Q: What does r²SCAN give for AuCu2Li (I-4m2)?
A: The density is 10.46 g/cm3, the mean nearest-neighbour (NN) spacing is 2.647 angstrom, the unit cell dimension a is 3.751 angstrom, the lattice constant c is 7.472 angstrom and the average distance from the Li site to its 12 nearest neighbors is 2.649 angstrom.